- amorphous TiSi₂O₆ network, one CH4 molecule, lowest-energy interstitial site of one cell, centre 3.2 Å from the nearest pristine host atom, shortest contact with the host H···O 2.72 Å, static configuration: r2SCAN+rVV10 (remark: a learned potential made the glass) harmonic wavenumber ν̃ of the highest-frequency guest mode in a rigid glass matrix 3140 cm⁻¹, 2nd highest harmonic frequency of the guest (host atoms fixed) 3130 cm⁻¹, 3rd highest harmonic vibrational wavenumber of the guest in the rigid glass 3100 cm⁻¹, 4th highest harmonic vibrational wavenumber of the guest in the rigid glass 3000 cm⁻¹, 5th highest harmonic vibrational wavenumber of the guest in the rigid glass 1540 cm⁻¹, 6th highest harmonic vibrational wavenumber of the guest in the rigid glass 1530 cm⁻¹
- SiH(CH₃)₂(OCH₃) + CH₃OH → SiH(CH₃)(OCH₃)₂ + CH₄ (gas-phase protonolysis): transition-state theory with Eckart tunneling on r2SCAN-D4//ωB97X-D3(BJ) (remark: the same calculation in ωB97M-V missed its lab check on rates) log₁₀ of the second-order rate constant (cm³ molecule⁻¹ s⁻¹) in the infinite-pressure limit at 100 °C -35.0, log₁₀ of the second-order rate constant (cm³ molecule⁻¹ s⁻¹) in the infinite-pressure limit at 200 °C -30.8, log₁₀ of the second-order rate constant (cm³ molecule⁻¹ s⁻¹) in the infinite-pressure limit at 300 °C -28.0, log₁₀ of the second-order rate constant (cm³ molecule⁻¹ s⁻¹) in the infinite-pressure limit at 400 °C -26.0